Computed values

* Ga-site vacancy with 2 H atoms added, near the interface of Al2O3 on (0001) GaN, depth 0.8 Å in the GaN, Ga-polar (0001) face against Al2O3, interface 1: HSE (remark: one site in one model; a broken-symmetry spin state; not checked against measurements) total binding energy with respect to 2 isolated H atoms (positive = stable), with the charge state held at 0 9.62 eV
* Nb2O5 glass, one H2O molecule, single-cell bottleneck, center-to-nearest-atom distance 1.68 Å in the pristine glass, closest approach 1.69 Å between H and O, evaluated at the transition state: r2SCAN+rVV10 (remark: a learned potential made the glass; bonds of the glass change; for the intact gas, which may also react with the glass; what the saddle joins is unconfirmed; the barrier is only a lower bound for its path; one of the path's saddles is unconfirmed, so the barrier may be too low; a lower path may be missing) guest harm. vib. freq. (7th highest, glass fixed) 320 cm-1, guest harm. vib. freq. (8th highest, glass fixed) 290 cm-1
* bare hexagonal La2O3(0001), etch step COF2(g) → COF (on 1 La and 1 O) + F (on 3 La), with the surface's La-O formed (COF2 breaking its C-F bond), 1.20 nm² surface cell: HSE06-D3(BJ)//r2SCAN+rVV10 calculated pre-reaction bandgap of the thin slab with surface states 5.39 eV, highest occupied orbital energy of the initial slab on the absolute vacuum scale -6.44 eV, slab conduction band minimum (CBM) including surface states, relative to vacuum, before reaction -1.05 eV, calculated E_g of the thin slab with adsorbed products, surface states included 5.24 eV
* F2 on Si0.5Ge0.5(100) whose Si–Ge dimers carry OH on Si and H on Ge, alternating sides along the row, coverage 0.82 per nm², reacted: split into 2 × F (on Si), 1 F-F bond opened: r2SCAN+rVV10 in VASP (remark: not checked against measurements; one random arrangement of the alloy) reactive adsorption energy relative to the gas-phase molecule (negative = exothermic) -8.16 eV